Computed values

compound & symmetry & system & functional & result \\
\hline
CdHg2SeTe2 & P3m1 & neutral Se-on-Te antisite (Se_Te) (next to 1 Cd and 3 Hg), 24-atom cell & r2SCAN+D3(BJ)-ATM & theoretical gap between filled and empty levels 0.000 eV \\
ordered Hf0.125Zr0.875N & C2/m & C incorporated on the N sublattice (C_N) (site 3 of 3), 6.25% C & DFT-LDA & density of states within about 0.4 eV of the Fermi level 0.306 states/eV per atom \\